isotropic Eliashberg theory in r²SCAN run on tetragonal La2SnSe (space group P4/mmm, No. 123) finished: superconducting critical temperature Tc (isotropic Migdal–Eliashberg, r2SCAN) = 0.0 K
isotropic Eliashberg theory in r²SCAN run on tetragonal La2PbSe (space group P4/mmm, No. 123) finished: superconducting critical temperature Tc (isotropic Migdal–Eliashberg, r2SCAN) = 0.0 K